the gas-phase reaction SiCl3(CH2CH2CH3) + SiH3OSiOSiH3 → SiCl(OSiH3)2(SiCl2(CH2CH2CH3)), second reactant: a molecular model of a twofold Si, which is a silylene; surface modeled: silica; transition-state theory with Eckart tunneling on ωB97M-V//ωB97X-D3(BJ) (remark: not checked against measurements); log10(k∞/cm³ molecule⁻¹ s⁻¹) at 100 °C: -23.8; log10(k∞/cm³ molecule⁻¹ s⁻¹) at 200 °C: -22.1; log10(k∞/cm³ molecule⁻¹ s⁻¹) at 300 °C: -21.0; log10(k∞/cm³ molecule⁻¹ s⁻¹) at 400 °C: -20.2
gas-phase abstraction Cu(iPr-amd) + H → Cu(CH3CH(CH3)NC(CH2)NCH(CH3)CH3) + H2, iPr-amd: N,N'-diisopropylacetamidinate; transition-state theory with Eckart tunneling on ωB97M-V//ωB97X-D3(BJ) (remark: not checked against measurements); log10(k∞/cm³ molecule⁻¹ s⁻¹) at 100 °C: -15.3; log10(k∞/cm³ molecule⁻¹ s⁻¹) at 200 °C: -14.4; log10(k∞/cm³ molecule⁻¹ s⁻¹) at 300 °C: -13.8; log10(k∞/cm³ molecule⁻¹ s⁻¹) at 400 °C: -13.4
gas-phase silylation Ru(C2H5)Cp(CO)2 + SiHCl3 → Ru(SiCl3)Cp(CO)2 + C2H6; transition-state theory with Eckart tunneling on ωB97M-V//ωB97X-D3(BJ) (remark: not checked against measurements; part of the path wasn't followed, so the barrier may be higher); log10(k∞/cm³ molecule⁻¹ s⁻¹) at 100 °C: -36.2; log10(k∞/cm³ molecule⁻¹ s⁻¹) at 200 °C: -31.8; log10(k∞/cm³ molecule⁻¹ s⁻¹) at 300 °C: -28.9; log10(k∞/cm³ molecule⁻¹ s⁻¹) at 400 °C: -26.8
reaction of ZnCl2 with Si2H6 to form Zn(SiH3)Cl and SiH3Cl in the gas phase; transition-state theory with Eckart tunneling on r²SCAN-D4//ωB97X-D3(BJ) (remark: not checked against measurements); log10(k∞/cm³ molecule⁻¹ s⁻¹) at 100 °C: -27.7; log10(k∞/cm³ molecule⁻¹ s⁻¹) at 200 °C: -24.6; log10(k∞/cm³ molecule⁻¹ s⁻¹) at 300 °C: -22.6; log10(k∞/cm³ molecule⁻¹ s⁻¹) at 400 °C: -21.1